Task: estimate the HSE06 result for B in an interstitial position (B<sub>i</sub>) in 4H-SiC (ground-state configuration along the migration path) (remark: a rival form or path lies close; not checked against measurements).
Answer: relaxation volume (charge +3, Fermi level at the valence band top) 1.3 Å³ and relaxation volume (charge +3, Fermi level at the conduction band bottom) 2.5 Å³

Task: estimate the DD-r²SCAN result for a native O interstitial next to H in an interstitial position (O<sub>i</sub>–H<sub>i</sub>) in α-Al<sub>2</sub>O<sub>3</sub> (No. 167) (charge-state-specific ground-state geometry) (remark: not checked against measurements).
Answer: relaxation volume (charge +1, Fermi level at the valence band top) 10.7 Å³, relaxation volume (charge +1, Fermi level at the conduction band bottom) 18.8 Å³, slope of the formation energy with tensile biaxial strain in the (001) plane (charge +1, Fermi level at the valence band top) -236 meV/%, slope of the formation energy with tensile strain under uniaxial stress along [100] (charge +1, Fermi level at the valence band top, minimum over orientations) -142 meV/% and slope of the formation energy with tensile strain under uniaxial stress along [100] (charge +1, Fermi level at the valence band top, maximum over orientations) -11 meV/%